Simulation summary

Ag1 Au1 Cl4 (space group #14) was studied in HSE06, where its computed band-gap energy equals 1.76 eV.